Simulation summary

hybrid DFT (HSE06) run on Cd2Ge2As3P [C2] finished: energy of formation = -0.14 eV per atom
vdW-DF-cx run on Ba2Ni2Ga [R-3m] finished: energy of formation = -0.26 eV per atom
r2SCAN0 run on Sr24Hf5MoO36 [P-3] finished: energy of formation = -3.15 eV per atom
DFT (r2SCAN) run on Ti2NbC2 [C2/c] finished: energy of formation = -0.78 eV per atom
r2SCAN+rVV10 run on BaBe(PO4)F [Cc] finished: energy of formation = -3.23 eV per atom
revTPSS run on FeCo6 [R-3] finished: energy of formation = 0.01 eV per atom
DFT (r2SCAN) run on CaAg6Ga2 [P4/mmm] finished: energy of formation = -0.17 eV per atom
DFT (r2SCAN) run on SrGaSiH [P3m1] finished: energy of formation = -0.51 eV per atom
DFT (r2SCAN) run on MgHfCu4 [F-43m] finished: energy of formation = -0.15 eV per atom
r2SCAN+rVV10 run on TiGeO4 [I41md] finished: energy of formation = -2.59 eV per atom
r2SCAN+rVV10 run on Ag8In7NbTe8Se8 [C2] finished: energy of formation = -0.37 eV per atom
hybrid DFT (HSE06) run on BaRu2O6 [P-31m] finished: energy of formation = -1.50 eV per atom
r2SCAN+rVV10 run on Y5In2O2 [Imma] finished: energy of formation = -1.71 eV per atom
DFT (r2SCAN) run on La2Cu2Sn [Cmmm] finished: energy of formation = -0.47 eV per atom
DFT (r2SCAN) run on Ca3Sn2O7 [Cmc21] finished: energy of formation = -2.61 eV per atom
DFT (r2SCAN) run on NpPd3 [Pm-3m] finished: energy of formation = -0.72 eV per atom
DFT (r2SCAN) run on Y3Pt7Si4 [C2/m] finished: energy of formation = -1.18 eV per atom
HSEsol run on Cu12Nb3AsTe16 [I-43m] finished: energy of formation = -0.28 eV per atom
r2SCAN+U run on Cr8Hf7RuF48 [P-1] finished: energy of formation = -3.39 eV per atom
DFT (r2SCAN) run on Hf7Zr8WO32 [I-42m] finished: energy of formation = -3.60 eV per atom
r2SCAN+rVV10 run on Mg4Hg11CrSe16 [I-42m] finished: energy of formation = -0.53 eV per atom
DFT (r2SCAN) run on Gd4O4Se3 [Amm2] finished: energy of formation = -3.04 eV per atom
HSEsol run on Ge38Sb7PI8 [R3] finished: energy of formation = -0.10 eV per atom
DFT-PBEsol run on YAu2Si2 [I4/mmm] finished: energy of formation = -0.65 eV per atom
DFT (r2SCAN) run on Sc2MgCu3 [P-3m1] finished: energy of formation = -0.22 eV per atom
DFT (r2SCAN) run on Li2BaIn [Pmmn] finished: energy of formation = -0.31 eV per atom
DFT (r2SCAN) run on olivine-type Tm2ZnS4 finished: energy of formation = -1.99 eV per atom
DFT (r2SCAN) run on Sc4TiN5 [I4/m] finished: energy of formation = -2.13 eV per atom
r2SCAN+rVV10 run on Cu2GeTe2Se [Imm2] finished: energy of formation = -0.14 eV per atom
r2SCAN+rVV10 run on Rb2CrS3 [C2/c] finished: energy of formation = -1.17 eV per atom
DFT (r2SCAN) run on CuAu-ordered InGaSb2 [P-4m2] finished: energy of formation = -0.22 eV per atom
DFT (r2SCAN) run on SrPt3O6 [Cmmm] finished: energy of formation = -1.17 eV per atom